First-principles data

formula & space group & functional & bulk modulus B$_{0}$ [GPa] \\
\hline
Sn$_{3}$SrS$_{4}$ & R3m & DFT (r2SCAN) & 24 \\
SnFe$_{5}$ & P-3m1 & DFT (r2SCAN) & 148 \\
Na2LiUO4 & I4/mmm & DFT (r2SCAN) & 70 \\
Mg$_{3}$Fe$_{3}$P$_{4}$O$_{16}$ & P1 & DFT (r2SCAN) & 80 \\